First-principles data

TaN (P-62m), dissolved Mo, rich limits set by the pure elements or spontaneous vacancies, ignoring other compounds by PBEsol on r2SCAN geometries (remark: the same calculation in r2SCAN missed its lab check; may not be converged with the cell's size; this route is in doubt) → Ta-rich equilibrium activation enthalpy of diffusion via V_Ta, with its most stable site as the zero of energy 7.00 eV, N-rich equilibrium activation enthalpy of diffusion via V_Ta, with its most stable site as the zero of energy 4.31 eV